First-principles data

According to r2SCAN meta-GGA, cubic pyrochlore bismuth pyrotitanate has a modulus of elasticity in shear of 81 GPa and a Young's modulus of 213 GPa.

At the r2SCAN meta-GGA level, rhombohedral BSO4F in R3 shows a modulus of elasticity in shear of 20 GPa and a Young's modulus of 49 GPa.

At the r2SCAN meta-GGA level, FeB-type manganese monoboride in Pnma shows a modulus of elasticity in shear of 194.4 GPa and a Young's modulus of 471 GPa.

At the r2SCAN meta-GGA level, trigonal LaSiO in P-3m1 shows a modulus of elasticity in shear of 28 GPa and a Young's modulus of 75 GPa.

According to r²SCAN+rVV10, orthorhombic Na-Sn-Bi compound Na3SnBi2 in Cmcm has a modulus of elasticity in shear of 17 GPa and a Young's modulus of 44 GPa.

At the DFT (PBEsol) level, rhombohedral Sr-Pd-Sn compound SrPd2Sn in R-3m shows a modulus of elasticity in shear of 28 GPa and a Young's modulus of 73 GPa.

According to r²SCAN+rVV10, cubic Cd-Sn compound Cd3Sn in Pm-3m has a modulus of elasticity in shear of 5 GPa and a Young's modulus of 15 GPa.

At the r2SCAN meta-GGA level, tetragonal ordered Mg0.2Cd0.8Cu in P4/m shows a modulus of elasticity in shear of 31 GPa and a Young's modulus of 84 GPa.

At the DFT (PBEsol) level, rhombohedral TiSc2B4N in R-3m shows a modulus of elasticity in shear of 213 GPa and a Young's modulus of 484 GPa.

At the r2SCAN meta-GGA level, Zn3InPTe3 in R3m shows a modulus of elasticity in shear of 27 GPa and a Young's modulus of 69 GPa.

At the r2SCAN meta-GGA level, tetragonal AlBe4AsSe4 in I-4 shows a modulus of elasticity in shear of 51 GPa and a Young's modulus of 124 GPa.

At the r2SCAN meta-GGA level, monoclinic PdNiCs4SbP3 in P21/m shows a modulus of elasticity in shear of 9 GPa and a Young's modulus of 23 GPa.